BeCdZn2S4 [R3m]; r2SCAN+D3(BJ)-ATM; electron effective mass m* 0.23 m_e
HfLaNaO$_4$ [P4/nmm]; DFT (PBEsol); electron effective mass m* 1.02 m_e